DFT results

We ran DFT-r2SCAN on CrAl3 (space group I4/mmm) (-1% uniaxial strain along [001]) (remark: not the ground state) and found that its magnetic moment per atom is 0.65 μ_B/atom.
We ran HSE12s+SOC on Pb4ZnS2Se3 (space group R-3m, rhombohedral) and found that its computed bandgap is 0.15 eV.
When TaNbAs2 (space group Imm2, orthorhombic) (+2.4% biaxial strain in the (001) plane, other dimensions held) is calculated with DFT-PBEsol, the computed bandgap is 0.00 eV.
When LiHg2InSe2S2 (space group P-4, tetragonal) (+1% biaxial strain in the (001) plane) is calculated with HSE03, the computed minimum direct band gap is 1.345 eV.